DFT results

When BaNi₃ (R3̄m) (+2% uniaxial strain along [0001], other dimensions held) is calculated with OFR2, the density of states within about 0.2 eV of the Fermi energy is 0.903 states/eV per atom, the mean Fermi velocity ⟨vF⟩ is 2.864 10⁵ m/s, the strain-induced change in total energy is 2.536 meV/atom and the uniaxial tensile stress (negative in compression) is 2.512 GPa. When Rb2PdF5 (P4/mmm) is calculated with HSE06, the density of states within about 0.2 eV of the Fermi energy is 0.055 states/eV per atom, the shear modulus (VRH average) is 10.71 GPa, the Hill-averaged Young's modulus is 27.62 GPa, the second-order elastic constant C11 is 33.79 GPa, the second-order elastic constant C12 is 5.70 GPa and the second-order elastic constant C13 is 9.37 GPa. We ran MS-PBEl on TaMo3 (P2/m) and found that its density of states within about 0.2 eV of the Fermi energy is 0.439 states/eV per atom and its mean Fermi velocity ⟨vF⟩ is 7.387 10⁵ m/s. When SrMgZn₂Si₂ (P3̄m1) is calculated with optB86b-vdW, the density of states within about 0.2 eV of the Fermi energy is 0.190 states/eV per atom. When TiTaMo₂O₆ (R3) (on the lattice of TiVMo2O6) is calculated with LDA, the density of states within about 0.2 eV of the Fermi energy is 0.688 states/eV per atom. When ScTi₂InC (P4/mmm) is calculated with GGA-PBEsol, the density of states within about 0.2 eV of the Fermi energy is 0.656 states/eV per atom, the shear modulus (VRH average) is 101.1 GPa, the Hill-averaged Young's modulus is 243.9 GPa, the second-order elastic constant C11 is 303.7 GPa, the second-order elastic constant C12 is 76.10 GPa and the second-order elastic constant C13 is 50.57 GPa. When Pd7Fe (Fm-3m) is calculated with r²SCAN, the density of states within about 0.2 eV of the Fermi energy is 1.013 states/eV per atom, the spin polarization near the Fermi level is -66.11 % and the maximum local spin moment is 3.634 μ_B. When V₄N₂AsSb (P6̄m2) is calculated with GGA-PBEsol, the density of states within about 0.2 eV of the Fermi energy is 0.867 states/eV per atom. We ran GGA-PBEsol on ordered Ga₁.₅Al₀.₅NSb (R3m) (remark: doubtful) and found that its density of states within about 0.2 eV of the Fermi energy is 0.332 states/eV per atom. When VRuCoSi₃ (R3m) (+2% biaxial strain in the (0001) plane, other dimensions held) is calculated with r²SCAN, the density of states within about 0.2 eV of the Fermi energy is 0.684 states/eV per atom, the strain-induced change in total energy is 14.57 meV/atom and the ⟨σ∥⟩ (tension positive) is 7.818 GPa. When Cu₂ZnAl (Fm3̄m) (on the lattice of Ir2ZnAl) is calculated with LDA, the density of states within about 0.2 eV of the Fermi energy is 0.178 states/eV per atom and the mean Fermi velocity ⟨vF⟩ is 14.08 10⁵ m/s. When HfSnSe₄ (P2/m) is calculated with LDA, the density of states within about 0.2 eV of the Fermi energy is 0.258 states/eV per atom. We ran GGA-PBEsol on Hf₂Sn (Cmmm) and found that its density of states within about 0.2 eV of the Fermi energy is 0.654 states/eV per atom. We ran HSE06 on Ca2InCuP2 (P-6m2) (on the lattice of Ca2AuCuP2) and found that its density of states within about 0.2 eV of the Fermi energy is 0.361 states/eV per atom. When Ta4GaC2P (P-6m2) is calculated with r²SCAN, the density of states within about 0.2 eV of the Fermi energy is 0.303 states/eV per atom. We ran r²SCAN-L on PdNiO₂ (R3̄m) (+1% biaxial strain in the (0001) plane, other dimensions held) and found that its density of states within about 0.2 eV of the Fermi energy is 0.623 states/eV per atom, its mean Fermi velocity ⟨vF⟩ is 2.938 10⁵ m/s, its strain-induced change in total energy is 2.096 meV/atom and its ⟨σ∥⟩ (tension positive) is 3.601 GPa. We ran r²SCAN on MoAg (Amm2) and found that its density of states within about 0.2 eV of the Fermi energy is 0.601 states/eV per atom. When SrRuIrAs2 (I-4m2) (on the lattice of BaRuIrAs2) is calculated with HISS, the density of states within about 0.2 eV of the Fermi energy is 0.289 states/eV per atom. We ran vdW-DF-C09 on PdCu4 (I4/m) (+2.25% uniaxial strain along [001], other dimensions held) and found that its density of states within about 0.2 eV of the Fermi energy is 0.315 states/eV per atom, its strain-induced change in total energy is 3.819 meV/atom and its uniaxial tensile stress (negative in compression) is 4.289 GPa. We ran HISS on HfPd₆Zn (P4/mmm) (-0.75% biaxial strain in the (001) plane) and found that its density of states within about 0.2 eV of the Fermi energy is 0.341 states/eV per atom, its strain-induced change in total energy is 0.826 meV/atom and its ⟨σ∥⟩ (tension positive) is -1.199 GPa. We ran BEEF-vdW on Ti₄CuAg (P4/mmm) (on the lattice of Ti4AuAg) and found that its density of states within about 0.2 eV of the Fermi energy is 0.759 states/eV per atom. We ran PBEsol+SOC on Sc₂ZrAl₆ (P6/mmm) and found that its density of states within about 0.2 eV of the Fermi energy is 0.345 states/eV per atom. We ran PBEsol+SOC on Fe₃Ga (Immm) (-1% uniaxial strain along [010]) and found that its density of states within about 0.2 eV of the Fermi energy is 0.702 states/eV per atom, its maximum local spin moment is 2.346 μ_B and its maximum absolute site-resolved orbital moment m_orb is 0.073 μ_B. In the lab, unstrained Fe3Ga (Fm-3m) shows an ordered moment of 1.5 μB (for Fe, 298 K, site A). We ran r²SCAN on BaYPd₂P₂ (P3̄m1) and found that its density of states within about 0.2 eV of the Fermi energy is 0.220 states/eV per atom, its directionally averaged bare plasma frequency is 3.731 eV, its intraband plasma frequency ωp (E ∥ ab) is 4.553 eV, its Drude ħω_p (c-axis component) is 0.541 eV, its directionally averaged resistivity–mean free path product is 26.17 10⁻¹⁶ Ω m² and its in-plane ρ0 × λ (⊥ c) is 17.58 10⁻¹⁶ Ω m².